[RPBE//rev-vdW-DF2] SiH3N(CH3)2* scission to SiH2N(CH3)2* + H* on Si-terminated PtSi (011) (axis convention b < a < c) precovered by 5.1 F nm⁻², 1.58 nm² cell (remark: the surface itself rearranges; the layer rearranges into a higher form than its reference, and a lower one may exist; any barrier to entering the layer is left out; DFT didn't follow the whole path): transition-state energy relative to the gas-phase reactant = 1.11 eV
[r2SCAN] interstitial hydrogen in amorphous indium tin zinc oxide (In:Sn:Zn = 1:1:1) (remark: a learned potential made the glass; not checked against measurements; the RPA puts such levels lower in energy; some of its traps are shallow in r2SCAN, and may ionise in a larger cell): spread (σ) between samples of the ε(+1/-1) level, each charge at its own most stable site = 0.20 eV
[HISS] O vacancy near the interface of SiO2 on Si3N4 (model 2), 3.2 Å into the amorphous SiO2 from interface 1, at a site bonded to 2 Si (remark: one site in one model; shallow levels aren't counted): most stable defect charge state with the Fermi energy at the amorphous Si3N4 valence-band edge = 2 e, most stable charge state when E_F lies at the CBM of a-Si3N4 = -1 e
[LAK on r2SCAN geometries] F-43m ZnSe host with lithium incorporated at 3.12% of the zinc lattice positions (6.9×10²⁰ cm⁻³), periodic array of neutral dopants, at the undoped r2SCAN lattice, no spin-orbit coupling (remark: not checked against measurements): change in VBM energy due to doping, with the host atom cores as reference = 0.050 eV, remaining spectral weight at the top of the valence band = 98 %, Li share of the VB edge = 0.4 %, CBM shift upon doping, with host-core alignment = 0.101 eV, unfolded weight at the conduction band edge E_c = 97 %, proportion of the CBM wavefunction residing on Li = 0.2 %
[LAK ΔSCF on r2SCAN geometries] a-In–Ga–Zn–O with cation ratio In:Ga:Zn = 1:3:6, Zn atom (with a share of the trapped electrons; neighbours O at 1.93 and 1.98 Å; nearest metal Zn at 2.47 Å; 1.63 Å from the defect) at an O vacancy with one H 4.2 Å away (charge -1; as H on metal; the missing O was bonded to 1 Ga and 3 Zn; the metals nearest to the vacant site are Zn at 1.4 Å, Zn at 1.4 Å, Zn at 1.6 Å, Zn at 3.4 Å and Zn at 3.4 Å) (remark: not checked against measurements; a learned potential made the glass; metals trap two of the electrons, and in HSE06 such forms are almost never as stable as charge +1; without the cell's charged background, about 0.2 eV higher per unit of positive charge): XPS chemical shift ΔE_b of the Zn 2p level relative to its mean in the defect-free film = 0.09 eV
[r2SCAN + harmonic transition-state theory] regular O atom near the interface of SiO2 on 4H-SiC(1-100), 1.1 Å into the amorphous SiO2 from interface 1, total charge +1, reaction: H in a bond of the channel → H on the interface's O (remark: one path at one site in one model; only H's modes are counted; no tunnelling; not checked against measurements): ratio of forward rate constants for H and D, k_f(H)/k_f(D), at 125 °C = 2.7, ratio of forward rate constants for H and D, k_f(H)/k_f(D), at 400 °C = 1.9, reverse H/D kinetic isotope effect at 125 °C = 3.4, reverse H/D kinetic isotope effect at 400 °C = 2.1
[DD-PBE0 on HSE06 geometries] C in Fd-3m, Ge–N defect pair (GeC–NC), charge 0, spin 1/2, about Cs symmetry, nucleus: C with 4 C at 1.49 to 1.55 Å, 1.49 Å from the atom with the most spin, mean of 2 alike: isotropic HFCC for ¹³C = -24.4 MHz, dipolar part of the ¹³C hyperfine interaction, (A∥ − A_iso)/2 = 1.07 MHz, spin-up minus spin-down electron count in the atom's Voronoi cell = 0.000 electrons
[HSE06] vacant N site close to the coherent, pseudomorphic Al0.5Ga0.5N/GaN(0001) interface, 4.1 Å into the Al0.5Ga0.5N from interface 2, the N face, (000-1), of GaN against Al0.5Ga0.5N, at a site bonded to 2 Al + 2 Ga (remark: one site in one model; this method missed its lab check): one third of the trace of the 69Ga hyperfine tensor A, atom with the most spin, charge state +2 = 103.9 MHz
[r2SCAN on r2SCAN+rVV10 geometries] clean Mo(110), C atom (bonded to H and 2 C, and to Mo of the surface; C-C 1.43 to 1.47 Å, C-surface Mo 2.49 Å; one of 3 alike) of intact adsorbed SiPh(OMe)3, coverage 0.65 per nm²: Bader effective charge of carbon in the ground state = -0.26 e, q_Bader(C) with the core hole (hole charge included) = -1.23 e, number of electrons gained by the adsorbate on core-hole formation from Bader analysis, which overestimates the charge transfer = 0.82, max–min spread in initial-state C 1s chemical shifts among like atoms = 0.13 eV
[HSE06 ΔSCF on r2SCAN geometries] a-In–Ga–Zn–O with cation ratio In:Ga:Zn = 2:3:1, O atom (neighbours Zn at 1.93 Å (which has 4 O), In at 2.10 Å (5 O), In at 2.16 Å (5 O); 2.26 Å from the defect) at an O vacancy holding one H (charge +1; as H on metal; the missing O was bonded to 2 In and 1 Ga; nearest metals Ga at 1.9 Å, In at 1.9 Å, In at 2.5 Å, Ga at 2.9 Å and Zn at 3.0 Å) (remark: not checked against measurements; a learned potential made the glass; without the cell's charged background, about 0.2 eV higher per unit of positive charge): XPS chemical shift ΔE_b of the O 1s level relative to its mean in the defect-free film = 0.24 eV
[PBEsol] θ-Al2O3, interstitial Be diffusion, path: the lowest for long-range travel along one line, charge +2 (remark: a rival form or path lies close; not checked against measurements): lowest principal component of the activation elastic dipole tensor, transition state minus the orientation average of the ground state (positive if the crystal expands) = -10.8 eV, intermediate principal value of the saddle-point elastic dipole tensor relative to the orientation-averaged ground state (positive = expansive) = -2.3 eV, max. principal value of the migration dipole tensor, transition state minus orientational average of the ground state (> 0 for expansion) = 13.6 eV
[r2SCAN] V_O near the interface of SiO2 on Si0.75Ge0.25(001), Si0.75Ge0.25 lattice-matched in plane to Si, 5.7 Å into the amorphous SiO2 from interface 1, total charge 0, reaction: Si-Si + a free H atom → Si• + H-Si, or a bridge of H (remark: one path at one site in one model; not checked against measurements): saddle-point energy relative to the neutral site and a free H atom = -0.08 eV, final-state energy referenced to the neutral site and a free hydrogen atom = -1.79 eV
[r2SCAN] interstitial Ta impurity in hydrogenated silicon carbonitride dielectric (amorphous SiCN:H, [H] = 39 at.%), charge +3, mean over cells' lowest sites (remark: this method missed its lab check; the glass is a bond-switching model; an electronic state is unsure): distance from Ta to its nearest neighbor = 1.86 Å
[HSE06] Si2CN4 in Aea2, Rh atom occupying a Si lattice site (RhSi): d_min(Rh–N), q = -2 = 2.03 Å, Rh displacement from the ideal lattice site, charge state -2 = 0.40 Å, d_min(Rh–C), q = -4 = 1.97 Å, Rh displacement from the ideal lattice site, charge state -4 = 1.06 Å
[optB86b-vdW] bilayer of MoSiGeN4 (N-Ge-N-Mo-N-Si-N from the bottom) on WSi2N4 in AbBcBbA CbBaBbC stacking, sites lettered from the bottom, anions in capitals, strained to a common lattice (remark: not checked against measurements): relative stacking energy, referenced to AbBcBbA BaAcAaB = 35.26 meV per unit cell, vertical distance between the nearest atomic planes of adjacent layers = 3.039 Å, change in electrostatic potential from the bottom vacuum to the top vacuum = 540.6 mV, interlayer shear mode frequency in the rigid-layer approximation = 9.3 cm^-1, interlayer breathing mode of rigid layers = 26.9 cm^-1
[r2SCAN+rVV10] Be/Sn co-doped rocksalt GaN with 12.5% Be and 12.5% Sn on the cation sites, stress-free, one quasi-random Ga36Be6Sn6N48 cell: N effective coordination number = 4.7, average length of bonds to N = 2.033 Å
[r2SCAN+rVV10] unsupported (100) nanosheet comprising 6 cationic layers of orthorhombic Pca21-ZrO2, polar axis c, 1×2 cell, bare, doped with 2 Y for Zr and 1 O vacancy per 51 Å² cell, dopants in the second cation layer (remark: not checked against measurements; the doped film is only metastable): average bond-vector change from doping in cation layer 1, counting from the doped side = 0.42 Å, average bond-vector change from doping in cation layer 2, counting from the doped side = 0.34 Å, average bond-vector change from doping in cation layer 3, counting from the doped side = 0.12 Å, average bond-vector change from doping in cation layer 4, counting from the doped side = 0.04 Å, average bond-vector change from doping in cation layer 5, counting from the doped side = 0.02 Å, average bond-vector change from doping in cation layer 6, counting from the doped side = 0.01 Å
[r2SCAN] N replacing O near the interface of an amorphous Al2O3 layer on amorphous InGa3Zn2O8, 5.2 Å into the amorphous Al2O3 from interface 1, at a site bonded to 4 Al (remark: one site in one model; a metastable level in HSE06; includes a wider rearrangement of the stack; not converged with the cell's size; the same calculation in HSE06 missed its lab check): E(+4/+3) − E_V, with E_V of amorphous InGa3Zn2O8 = 0.35 eV, E(+2/+1) − E_V, with E_V of amorphous InGa3Zn2O8 = 0.74 eV
[binary-encounter-Bethe (BEB) theory on G0W0 levels//ωB97X-D3(BJ)] gaseous Mo(C2H4)(CO), name: carbonyl(ethylene)molybdenum (remark: not checked against measurements; a ground state's spin is unsure): total electron impact ionisation cross-section at 50 eV = 16.1 Å², total electron impact ionisation cross-section at 70 eV = 16.6 Å², total electron impact ionisation cross-section at 100 eV = 15.9 Å², total electron impact ionisation cross-section at 200 eV = 12.5 Å², total electron impact ionisation cross-section at 500 eV = 7.34 Å², total electron impact ionisation cross-section at 1000 eV = 4.44 Å²
[ωB97M-V/SMD//B3LYP-D4] H3O⁺-assisted cleavage of the Hf–N bond in HfF3-NHHf(OH)3 (a model cluster for the oxidized hafnium nitride surface) by HF in water, 3 further explicit waters, etchant at 1 mol/L, its parts already together, a path on which the metal first binds the new group (remark: this method missed its lab check; the metal has fewer neighbors than in many solids, so may react far more easily than its film; the metal may hold too few waters; ωB97M-V's barriers on metals are below measured ones; forms with a further bridge, which can be much lower, were left out): gas-phase electronic contribution to the activation free energy at 25 °C = -13.2 kJ/mol, continuum solvation correction ΔΔG_solv to the free-energy barrier at 25 °C = 73.4 kJ/mol, zero-point correction to the Gibbs free energy barrier at 25 °C = -8.7 kJ/mol, thermal enthalpy term ΔH‡_therm of the Gibbs energy of activation at 25 °C = 2.3 kJ/mol, -TΔS term in the Gibbs free energy barrier at 25 °C = -5.1 kJ/mol
[ωB97M-V//r2SCAN+rVV10] hydroxylated β-Ga2O3(010), with 5.8 terminal OH and 5.8 bridging OH per nm², reaction O-GaEt2* + OH → O-GaEt(OH)* + Et (ligand's substitution by a radical; following O-H* + GaEt3 → O-GaEt2* + C2H6; the grafted Ga is bonded to one O and one OH of the surface), 1.37 nm² cell (remark: not checked against measurements): E(separated products) − E(separated reactants) = -1.77 eV, reaction energy from separated reactants to separated products, best site found = -2.42 eV, energy of the adsorbed products relative to the separated reactants, before desorption = -2.13 eV, E_des of the gaseous product = 0.36 eV
[DD-r2SCAN] wurtzite AlN in P6_3mc, Hf–vacancy defect pair (HfAl–VN), net spin 0 μB at charge +2 and 1 μB at charge +1 (remark: the pair isn't bound at some charges): ΔQ in the one-dimensional configuration coordinate diagram (+2/+1) = 1.56 amu^½ Å, maximum ionic displacement between the +2 and +1 charge states = 0.13 Å
[r2SCAN] amorphous Ga-Zn oxide (Ga:Zn = 1:1), O atom (bonded to 2 Ga and 1 Zn; 2.98 Å from the defect) at an O vacancy (charge 0; the missing O was bonded to 1 Ga and 2 Zn; nearest metals Ga at 1.5 Å, Zn at 1.6 Å, Zn at 1.8 Å, Zn at 2.9 Å and Zn at 3.8 Å) (remark: not checked against measurements; a learned potential made the glass; with the core hole its sign may differ): initial-state O 1s core-level binding energy shift relative to the O average in the defect-free film = -0.25 eV, initial-state ΔBE(O 1s) vs. the same atom without the defect = -0.12 eV
[HSE06] zinc-blende GaAs in F-43m, Au on Ga's site, charge +1, spin 3/2, about C3v symmetry (remark: the ground state is unsure): net unpaired spin on all arsenic atoms combined = 2.21 electrons, net unpaired spin on all gold atoms combined = 0.44 electrons, net unpaired spin on all gallium atoms combined = 0.35 electrons